amorphous In-Ga-Zn-O (In:Ga:Zn = 2:1:1), O atom (bonded to 2 In, 1 Ga and 1 Zn; 3.96 Å from the defect) at interstitial H (charge +1; as a hydroxyl; nearest metals Zn at 2.5 Å, In at 2.6 Å, Zn at 2.7 Å, Ga at 2.9 Å and Zn at 2.9 Å) | r²SCAN (remark: such values missed their lab check; a learned potential made the glass; includes a lasting rearrangement of the glass) | C_Q (e²qQ/h) of ¹⁷O -3.42 MHz | quadrupolar asymmetry parameter η_Q 0.57
monoclinic ZrO₂ of space group P21/c doped with Al at a 3.12% cation-site fraction and Cl at a 1.56% anion-site fraction, stress-free, one quasi-random Zr31AlO63Cl cell | HSE06 on r²SCAN+rVV10 geometries (remark: not checked against measurements) | HOMO energy relative to the polar Pca2_1 phase, anion-aligned 0.00 eV | CBM position referenced to the CBM of the polar Pca21 phase, using anion alignment -0.28 eV
amorphous In-Ga-Zn-O (In:Ga:Zn = 2:1:2), H atom (of a hydroxyl; nearest O at 1.031 and 1.47 Å; its O has Ga at 1.98 Å (which has 4 O), In at 2.24 Å (5 O), In at 2.31 Å (6 O)) at interstitial H (charge +1; as a hydroxyl; nearest metals In at 2.6 Å, In at 2.7 Å, Ga at 2.7 Å, In at 2.8 Å and In at 3.0 Å) | LAK on r²SCAN geometries (remark: such values missed their lab check, which had only other elements; a learned potential made the glass) | ²H quadrupole coupling constant C_Q 0.127 MHz | quadrupolar asymmetry parameter η_Q 0.13
the reaction SiH3SiHSiH2* → SiH3SiH* + SiH2* on Co/Si-terminated CoSi2(110) | harmonic transition-state theory on rev-vdW-DF2 (remark: this method missed its lab check on barriers; the saddle has no imaginary mode on a rigid slab; the barrier may be too low, as DFT didn't follow the whole path) | log10(k_f/s⁻¹) at 200 °C 10.4 | log10(k_f/s⁻¹) at 300 °C 10.9 | log10(k_f/s⁻¹) at 400 °C 11.2 | log10(k_rev/s⁻¹) at 300 °C, per site at unit coverages 5.5